First-principles data

Task: estimate the HSE06 result for TlCdO2Cl (C2/m).
Answer: formation energy per atom -0.77 eV/atom

Task: estimate the r2SCAN result for BeBCN3 (P21/m).
Answer: formation energy per atom -0.87 eV/atom

Q: What does r2SCAN give for Li6AsF3 (P4/nmm, #129)?
A: The formation energy per atom is -2.12 eV/atom.

Task: estimate the r2SCAN result for Mn4Fe4Co7Si5 (P1, #1).
Answer: formation energy per atom -0.38 eV/atom